DFT results

cubic aluminum(001) (P4_132, No. 213), 6.9-Å-thick slab by DFT-LDA => work function φ 4.27 eV; vs lab value: Al (fcc, Fm-3m): work function = 4.41 eV ((001) face)